WS3 (space group Pm-3m) by PET-MAD-S 1.6 (machine-learned potential) -> total energy with respect to the P6/mmm structure 65.79 meV/atom
LaZn3Si2 (space group P6/mmm, hexagonal), relaxed from P63/mcm by PBE (remark: doubtful: it includes the strain energy of another functional's geometry) -> total energy with respect to the P6/mmm structure 3.20 meV/atom
α-titanium by MEAM (force field) -> total energy with respect to the P6/mmm structure -143.6 meV/atom
alpha-tungsten trioxide (space group P4/nmm, tetragonal) by LAK -> total energy with respect to the P6/mmm structure -44.43 meV/atom
hcp niobium (space group P63/mmc, hexagonal) by EAM (force field) (remark: doubtful: it relaxed to a cell whose proportions differ from the given one's by over 8%) -> total energy with respect to the P6/mmm structure 19.73 meV/atom